We ran HSE06-D3(BJ)//r²SCAN+rVV10 on the reaction Ga* + 3 F* + HI(g) → Ga vacancy + GaF2I(g) + HF(g) at a top Ga atom (originally bonded to 5 F) on GaF3(01-12) at its fivefold site (2.01 nm² cell) (remark: r2SCAN+rVV10 missed its lab check on which materials etch) and found that its ΔE$_{rxn}$ per atom removed (overall reaction) is 3.51 eV.